Calculated properties

compound; theory; remark; result
single Ir atom adsorbed on the Cu(110) surface at a biaxial tensile strain of 1.5%; transition-state theory on PBEsol with r2SCAN+rVV10's prefactor; "not checked against measurements; the adatom is metastable, as it's lower once it enters or rearranges the surface"; "single-path hopping rate in the most favourable direction at 25 °C 1400 s⁻¹; single-path hopping rate in the most favourable direction at 100 °C 97000 s⁻¹; single-path hopping rate in the most favourable direction at 250 °C 1.2e+07 s⁻¹; single-path hopping rate in the most favourable direction at 400 °C 1.8e+08 s⁻¹"
a single Mo adatom on Ru(0001) with Mg in a quarter of its top layer; transition-state theory on PBEsol; "not checked against measurements; the added element's arrangement is assumed"; "single-path hopping rate in the most favourable direction at 25 °C 1.6e-29 s⁻¹; single-path hopping rate in the most favourable direction at 100 °C 3.4e-21 s⁻¹; single-path hopping rate in the most favourable direction at 250 °C 1.1e-11 s⁻¹; single-path hopping rate in the most favourable direction at 400 °C 1.9e-06 s⁻¹"
a single Ir adatom on fcc Co(100); transition-state theory on r2SCAN+rVV10 with RPBE's prefactor; this method missed its lab check on barriers; "single-path hopping rate in the most favourable direction at 25 °C 1.2e-05 s⁻¹; single-path hopping rate in the most favourable direction at 100 °C 0.035 s⁻¹; single-path hopping rate in the most favourable direction at 250 °C 320 s⁻¹; single-path hopping rate in the most favourable direction at 400 °C 50000 s⁻¹"
isolated Mo adatom on two pseudomorphic Ag layers grown on Mo(110); transition-state theory on RPBE with r2SCAN+rVV10's prefactor; "not checked against measurements; a lower site may have been missed; the added element's arrangement is assumed; only a scale, as the barrier is under 3 kT"; "single-path hopping rate in the most favourable direction at 100 °C 1.2e+11 s⁻¹; single-path hopping rate in the most favourable direction at 250 °C 2.7e+11 s⁻¹; single-path hopping rate in the most favourable direction at 400 °C 4.3e+11 s⁻¹"
a single Zn adatom on Si(111), with one CH3 on each top Si atom; transition-state theory on r2SCAN+rVV10; "this method missed its lab check on barriers; the prefactor is assumed, and may be tenfold off; only a scale, as the barrier is under 3 kT"; "single-path hopping rate in the most favourable direction at 25 °C 4.9e+12 s⁻¹; single-path hopping rate in the most favourable direction at 100 °C 6.5e+12 s⁻¹; single-path hopping rate in the most favourable direction at 250 °C 9.5e+12 s⁻¹; single-path hopping rate in the most favourable direction at 400 °C 1.3e+13 s⁻¹"
a single W adatom on two layers of pseudomorphic Mo on W(110); transition-state theory on r2SCAN+rVV10; "not checked against measurements; the added element's arrangement is assumed"; "single-path hopping rate in the most favourable direction at 25 °C 0.48 s⁻¹; single-path hopping rate in the most favourable direction at 100 °C 160 s⁻¹; single-path hopping rate in the most favourable direction at 250 °C 120000 s⁻¹; single-path hopping rate in the most favourable direction at 400 °C 4.6e+06 s⁻¹"
lone Ag ad-atom on Ir(111); transition-state theory on PBEsol with r2SCAN+rVV10's prefactor; "the same calculation in r2SCAN+rVV10 missed its lab check on barriers; only a scale, as the barrier is under 3 kT"; "single-path hopping rate in the most favourable direction at 250 °C 1e+11 s⁻¹; single-path hopping rate in the most favourable direction at 400 °C 1.8e+11 s⁻¹"
individual Rh adatom on a one-atom-thick Ru overlayer lattice-matched to its Rh(111) substrate; transition-state theory on PBEsol; "not checked against measurements; the added element's arrangement is assumed"; "single-path hopping rate in the most favourable direction at 25 °C 1.3e+06 s⁻¹; single-path hopping rate in the most favourable direction at 100 °C 2.5e+07 s⁻¹; single-path hopping rate in the most favourable direction at 250 °C 7.1e+08 s⁻¹; single-path hopping rate in the most favourable direction at 400 °C 4.5e+09 s⁻¹"